DFT results

## amorphous form of InGaZnO4, O atom (bonded to 1 In, 1 Ga and 2 Zn; 3.05 Å from the defect) at an O vacancy (charge +2; the missing O was bonded to 2 Ga and 1 Zn; nearest metals Ga at 2.3 Å, Zn at 2.6 Å, Ga at 3.0 Å, Ga at 3.4 Å and Zn at 3.4 Å)
LAK on r²SCAN geometries results
remark: such values missed their lab check; a learned potential made the glass
¹⁷O QCC (C_Q): 1.11 MHz